Simulation summary

1. rhombohedral Al$_4$Co$_2$PtRu (R$\bar{3}$m), (11$\bar{2}$0) slab, film 10.3 angstroms in thickness: MACE-MPA-0 (machine-learned potential) specific surface energy 1.78 J/m2